First-principles data

MoO3-II in P21/m, Zn substituting for Mo, 25% Zn
functional: LAK
net spin moment of the cell: 4 μB
largest spin moment on one atom: 1.468 μB